DFT results

Within PBE+U, Fe5O8Tl (space group C2/m, no. 12) is found to have a highest spin magnetic moment among all atomic sites of 4.290 μB.
Within PBE, Be8NiZn4 (space group I4/mmm) is found to have a highest spin magnetic moment among all atomic sites of 0.000 μB.
Bi2FeAlO6 (space group R3) (+4.5% shear strain between [1-100] and [0001]) was studied in HSE06, where its highest spin magnetic moment among all atomic sites equals 4.190 μB.
ferrous iodide (FeI2) (space group P-3m1, no. 164) (biaxial ε∥ = -1.5%, (0001) plane) was studied in rev-vdW-DF2, where its highest spin magnetic moment among all atomic sites equals 3.327 μB, its strain energy per atom equals 2.679 meV/atom and its average in-plane stress (σxx + σyy)/2 (tensile > 0) equals -1.061 GPa. In the lab, unstrained FeI2 (CdI2 type, P-3m1) shows an ordered moment of 3.7 μB (for Fe).
Within r²SCAN, Rb4CuVF8 (space group P4/mmm) is found to have a highest spin magnetic moment among all atomic sites of 2.530 μB.
Within rVV10, ReS3SeW (space group P3m1, no. 156) (remark: doubtful) is found to have a highest spin magnetic moment among all atomic sites of 0.392 μB.
F8Ni2Y (space group I-42m, no. 121) was studied in r²SCAN, where its highest spin magnetic moment among all atomic sites equals 2.010 μB.
ordered K0.5Rb0.5MnF3 (space group Fm-3m, no. 225) (biaxial ε∥ = +2.25%, (001) plane) was studied in PBE, where its highest spin magnetic moment among all atomic sites equals 4.412 μB, its strain energy per atom equals 4.696 meV/atom and its average in-plane stress (σxx + σyy)/2 (tensile > 0) equals 2.291 GPa.
Within PBE, LaMn5As3 (space group Cmcm) is found to have a highest spin magnetic moment among all atomic sites of 2.230 μB.
Within PBE, Sc5NiN6 (space group P-3m1) is found to have a highest spin magnetic moment among all atomic sites of 0.625 μB.
Within r²SCAN, I3LiNiO9 (space group P-1, no. 2) is found to have a highest spin magnetic moment among all atomic sites of 1.700 μB.
AlO3Ti (space group P3m1, no. 156) (under 4.5 GPa) was studied in HSE06, where its highest spin magnetic moment among all atomic sites equals 0.840 μB.
Within r²SCAN, Rb4MnNi3F12 (space group R-3m) is found to have a highest spin magnetic moment among all atomic sites of 4.570 μB.
BiCuMn2Se4 (space group Cm, no. 8) was studied in LDA, where its highest spin magnetic moment among all atomic sites equals 3.784 μB.
Within PBE+U, O9Ti2V4 (space group P-3c1, no. 165) is found to have a highest spin magnetic moment among all atomic sites of 2.520 μB.
H3KMn (space group Pm-3m, no. 221) (spin-polarized, FM) was studied in WC, where its highest spin magnetic moment among all atomic sites equals 4.336 μB.